Task: estimate the r2SCAN+rVV10 result for amorphous Zn74Al18Sn8 oxide (remark: a learned potential made the glass).
Answer: density 5.071 g/cm³, Young's modulus 97.6 GPa, mean coordination of the cations 4.34, mean bond length 1.960 Å and formation energy -1.89 eV/atom

Task: estimate the r2SCAN+rVV10 result for glassy Sn$_{0.65}$Zn$_{0.25}$Ga$_{0.1}$O$_{1.7}$ (remark: a learned potential made the glass).
Answer: density 6.322 g/cm³, Young's modulus 126 GPa, mean coordination of the cations 5.41, mean bond length 2.043 Å and formation energy -1.74 eV/atom

Task: estimate the r2SCAN meta-GGA result for amorphous Ni45B35Co20 (remark: a learned potential made the glass).
Answer: density 7.871 g/cm³, mean coordination 11.6, mean bond length 2.305 Å and formation energy -0.108 eV/atom

Task: estimate the r2SCAN+rVV10 result for glassy Si$_{0.79}$Mg$_{0.16}$Zr$_{0.05}$O$_{1.84}$ (remark: a learned potential made the glass).
Answer: density 2.490 g/cm³, Young's modulus 70.0 GPa, mean coordination of the cations 4.10, mean bond length 1.715 Å and formation energy -2.98 eV/atom

Task: estimate the r2SCAN+rVV10 result for glassy Sn$_{0.11}$Si$_{0.15}$Te$_{0.74}$ (remark: a learned potential made the glass).
Answer: density 5.220 g/cm³, Young's modulus 19.6 GPa, mean coordination 2.64, mean bond length 2.739 Å and formation energy 0.00183 eV/atom

Q: What does r2SCAN+rVV10 give for glassy Zr$_{0.67}$Ti$_{0.33}$O$_{2}$ (remark: a learned potential made the glass)?
A: The density is 5.027 g/cm³, the Young's modulus is 135 GPa, the mean coordination of the cations is 6.27, the mean bond length is 2.077 Å and the formation energy is -3.54 eV/atom.

Task: estimate the r2SCAN+rVV10 result for glassy Ta$_{0.52}$Si$_{0.33}$Nb$_{0.15}$O$_{2.335}$ (remark: a learned potential made the glass).
Answer: density 5.271 g/cm³, Young's modulus 72.1 GPa, mean coordination of the cations 4.95, mean bond length 1.853 Å and formation energy -2.96 eV/atom

Q: What does a learned potential give for glassy Al$_{0.4}$Ta$_{0.36}$Si$_{0.24}$O$_{1.98}$?
A: The density is 4.432 g/cm³, the number density is 69.55 atoms/nm³ and the mean coordination of the cations is 4.58.

Q: What does r2SCAN+rVV10 give for glassy In$_{0.63}$Sn$_{0.27}$Zn$_{0.1}$O$_{1.59}$ (remark: a learned potential made the glass)?
A: The density is 6.702 g/cm³, the Young's modulus is 108 GPa, the mean coordination of the cations is 5.62, the mean bond length is 2.121 Å and the formation energy is -1.76 eV/atom.

Task: estimate the r2SCAN+rVV10 result for glassy Ga$_{0.63}$Zn$_{0.32}$Sn$_{0.05}$O$_{1.365}$ (remark: a learned potential made the glass).
Answer: density 5.315 g/cm³, Young's modulus 101 GPa, mean coordination of the cations 4.49, mean bond length 1.929 Å and formation energy -1.86 eV/atom

Q: What does r2SCAN+rVV10 give for glassy Ge$_{0.23}$P$_{0.09}$Se$_{0.68}$ (remark: a learned potential made the glass)?
A: The density is 4.038 g/cm³, the Young's modulus is 14.9 GPa, the mean coordination is 2.55, the mean bond length is 2.360 Å and the formation energy is -0.135 eV/atom.

Q: What does r2SCAN+rVV10 give for glassy Ta$_{0.54}$Nb$_{0.36}$Si$_{0.1}$O$_{2.45}$ (remark: a learned potential made the glass)?
A: The density is 5.766 g/cm³, the Young's modulus is 81.6 GPa, the mean coordination of the cations is 5.39, the mean bond length is 1.925 Å and the formation energy is -2.95 eV/atom.

Task: estimate the r2SCAN+rVV10 result for glassy hafnium lanthanum oxynitride (La/(Hf+La) = 0.23, N/(N+O) = 0.05) (remark: a learned potential made the glass).
Answer: density 8.568 g/cm³, Young's modulus 122 GPa, mean coordination of the cations 6.39, mean bond length 2.207 Å and formation energy -3.63 eV/atom

Q: What does r2SCAN+rVV10 give for glassy silicon boron oxynitride (B/(Si+B) = 0.4, N/(N+O) = 0.46) (remark: a learned potential made the glass)?
A: The density is 2.335 g/cm³, the Young's modulus is 107 GPa, the mean coordination of the cations is 3.54, the mean bond length is 1.595 Å and the formation energy is -1.88 eV/atom.

Task: estimate the r2SCAN+rVV10 result for glassy Ga$_{0.26}$Ge$_{0.38}$As$_{0.05}$Se$_{0.31}$ (remark: a learned potential made the glass).
Answer: density 5.034 g/cm³, Young's modulus 58.3 GPa, mean coordination 3.60, mean bond length 2.476 Å and formation energy -0.194 eV/atom

Q: What does a learned potential give for glassy Mg$_{0.6}$Al$_{0.32}$Si$_{0.08}$O$_{1.24}$?
A: The density is 2.870 g/cm³, the number density is 85.45 atoms/nm³ and the mean coordination of the cations is 4.56.

Task: estimate the r2SCAN+rVV10 result for glassy Si$_{0.5}$B$_{0.39}$Ba$_{0.11}$O$_{1.695}$ (remark: a learned potential made the glass).
Answer: density 2.628 g/cm³, Young's modulus 45.7 GPa, mean coordination of the cations 4.05, mean bond length 1.809 Å and formation energy -2.86 eV/atom

Task: estimate the r2SCAN+rVV10 result for glassy hafnium barium aluminum oxynitride (Ba/(Hf+Ba+Al) = 0.19, Al/(Hf+Ba+Al) = 0.13, N/(N+O) = 0.31) (remark: a learned potential made the glass).
Answer: density 7.909 g/cm³, Young's modulus 114 GPa, mean coordination of the cations 5.82, mean bond length 2.253 Å and formation energy -2.93 eV/atom

Task: estimate the a learned potential result for glassy Si$_{0.7}$Ta$_{0.3}$O$_{2.15}$.
Answer: density 3.632 g/cm³, number density 63.62 atoms/nm³ and mean coordination of the cations 4.347

Q: What does r2SCAN meta-GGA give for melt-quenched amorphous Co$_{0.51}$Fe$_{0.38}$P$_{0.11}$ (remark: a learned potential made the glass)?
A: The density is 7.956 g/cm³, the mean coordination is 12.5, the mean bond length is 2.539 Å and the formation energy is -0.0426 eV/atom.

Q: What does r2SCAN+rVV10 give for amorphous Ge5S71Se19Te5 (remark: a learned potential made the glass)?
A: The density is 2.768 g/cm³, the Young's modulus is 10.5 GPa, the mean coordination is 2.11, the mean bond length is 2.189 Å and the formation energy is 0.0519 eV/atom.

Q: What does r2SCAN meta-GGA give for amorphous Fe75B20W5 (remark: a learned potential made the glass)?
A: The density is 8.200 g/cm³, the mean coordination is 12.2, the mean bond length is 2.486 Å and the formation energy is 0.0589 eV/atom.

Task: estimate the a learned potential result for glassy Al$_{0.51}$Si$_{0.49}$O$_{1.745}$.
Answer: density 2.507 g/cm³, number density 74.75 atoms/nm³ and mean coordination of the cations 4.161

Q: What does r2SCAN+rVV10 give for glassy As$_{0.23}$Se$_{0.77}$ (remark: a learned potential made the glass)?
A: The density is 4.329 g/cm³, the Young's modulus is 13.1 GPa, the mean coordination is 2.23, the mean bond length is 2.401 Å and the formation energy is 0.0155 eV/atom.